crystal & space group & case & theory & remark & result \\
\hline
clean β-Ga$_2$O$_3$(010) & - & ordered monolayer of the phosphonic acid C8H19O3P (R-PO(OH)2 → RPO3H* + H*, R = octyl, H* on a surface anion), 2.91 molecules per nm², 2 per cell & r2SCAN+rVV10 on rev-vdW-DF2 geometries & not checked against measurements; the uncoated surface has a lower, rebuilt form; protons moved, so the layer isn't quite the equation's product; includes a rearrangement of the surface & monolayer formation energy per molecule from the uncoated substrate and the vapor (negative values favorable) -4.80 eV \\
Sb_Si at the coincidence interface of tetragonal WSi$_2$(110) with 3C-SiC(111) terminated by Si & - & substituting on the most compressed Si site, one solute atom per 0.71 nm², matched at 4:9 surface cells, rotated by 0.2°, SiC strained by -1.7% and -2.5% & r2SCAN & not checked against measurements; an idealized interface, with no sites tried inside the SiC & bulk-to-segregation-site energy difference for the solute, substitutional in bulk WSi$_2$ as reference (negative = exothermic segregation) -0.35 eV \\
bulk MnCl2 & R-3m & etch reaction MnCl2(s) + en(g) → MnCl2(en)(g) (en = ethylenediamine) & ωB97M-V//r2SCAN+rVV10 & only r2SCAN+rVV10 has a lab check's verdict & overall reaction energy, normalised to the number of atoms removed 0.48 eV \\
O-deficient, Sr-doped monoclinic Hf$_{0.75}$Zr$_{0.25}$O$_2$ (P21/c), 6.25% of cation sites holding Sr and 3.12% of O sites empty for charge neutrality & - & stress-free, one quasi-random Hf23Zr7Sr2O62 cell & LDA & not checked against measurements & energy relative to the polar orthorhombic Pca2_1 phase -21.4 meV per formula unit \\
interstitial F at the coincidence interface of Si-terminated CoSi2(111) with Si-terminated 3C-SiC(111) & - & one solute atom per 1.10 nm², matched at 9:13 surface cells, rotated by 13.9°, SiC strained by 1.5% and 1.5% & RPBE & not checked against measurements; an idealized interface, with no sites tried inside the SiC & segregation energy from its most stable form, which pushes one Co off its site into an interstice, in bulk CoSi2 (negative if bound) (most stable site) -1.97 eV \\
the reaction SiBr2I* → SiBrI* + Br* on Si-terminated ZrSi2(021) (axes c < a < b) & - & - & rev-vdW-DF2 & not checked against measurements & energy of reaction with all species adsorbed separately -0.81 eV \\
CuCl (110) surface & - & ligand transfer Cl* + HI → I* + HCl, which hands I to a top Cu atom (originally bonded to 3 Cl), 1.60 nm² cell & HSE06-D3(BJ)//r2SCAN+rVV10 & r2SCAN+rVV10 missed its lab check on barriers; a lower path may exist; the whole slab distorted, so it may not be the real surface & energy barrier from the adsorbed state 0.37 eV; transition-state energy relative to the separated reactants -0.19 eV; E$_a$,rev (from the adsorbed products) 0.03 eV \\
α-quartz SiO2 & P3221 & C on Si's site next to a vacancy of O, net spin 0 μB at charge +2 and 1 μB at charge +1, in a metastable form at charge +1 & DD-r2SCAN & one charge is never the lowest (negative U); an unsure charge correction; other motions may carry the capture; such barriers missed their lab check, and real ones can be far lower & Marcus barrier for electron capture in charge state +2 0.40 eV \\